At the HSE06-D3//r²SCAN+rVV10 level, iPrOH adsorbed on hydroxylated monoclinic HfO2(-111), with 2.3 terminal OH, 2.3 bridging OH and 2.3 H2O per nm² (molecularly adsorbed at 0.76 per nm²) (remark: not checked against measurements) shows an adsorption energy E_ads (negative = exothermic) of -1.26 eV.